First-principles data

crystal	symmetry	theory	remark	enthalpy of mixing ΔH_mix from the I4/mcm end members SrRuO₃ and SrZrO₃ [meV atom⁻¹]
RuZrSr₂O₆	I4/m	DFT (r2SCAN)	doubtful: it includes the strain energy of another functional's geometry	-8.112